InPdTi6 in Pm-3, No. 200, under an applied pressure of 1.5 GPa | HISS | computed band gap 0.00 eV